Calculated properties

Ta2CuAl5 (P4/mmm), neutral Cu-on-Ta antisite (next to 8 Al and 4 Cu), 32-atom cell, from the pure elements by PBEsol → E_form 0.40 eV
Hf₄GeSi(100) (I422, #97), 13.1 Å thick film by r2SCAN → surface energy γ 2.69 J/m²
KBiO2 (C2/c), (100) surface, 6.4 Å film by mTASK → electron affinity 0.85 eV
Mn₃SnC (Pm-3m, #221), B replacing C (BC), site fraction 1/7 by SevenNet-l3i5 (machine-learned potential) → substitution energy 0.37 eV
cobalt arsenide sulfide(010) (Pmn2₁, #31), 13.6 Å thick film by r2SCAN → electronic density of states near the Fermi level (within about 0.2 eV) 0.174 states/eV per atom
BaSc₂S₃(11-20) (P-3m1, #164), 9.5 Å thick film by HSE06 → workfunction 1.98 eV
PtIn₆ (P4/mmm, #123), neutral In vacancy (VIn) (site 1 of 3), 28-atom simulation cell by PBEsol → electronic density of states near the Fermi level (within about 0.4 eV) 0.457 states/eV per atom
Sr2Ca2SO3 (Imm2) by PBEsol → mean clamped-ion dielectric constant 4.307, directionally averaged long-wavelength refractive index 2.075
Sc₆NiZn₅(010) (Cmmm, #65), 20.8 Å thick film by HSE06 → workfunction 3.87 eV
orthorhombic perovskite NaOsO₃(100), 8.0 Å thick film by r2SCAN → surface energy γ 1.36 J/m²
ScNbBi (Fmmm, #69) by PBEsol+DMFT → highest long-lived on-site d-electron moment in the paramagnetic (PM) phase 0.142 Bohr magnetons, max. d-shell μ_inst 1.732 Bohr magnetons, effective mass enhancement 1.065
NbW₄MoC₆ (P-6m2, #187), neutral Mo-on-W antisite defect (MoW) (site 1 of 2), 48-atom simulation cell by r2SCAN → average outward displacement of the defect's nearest neighbors 0.005 Å, largest atomic shift in the host crystal 0.007 Å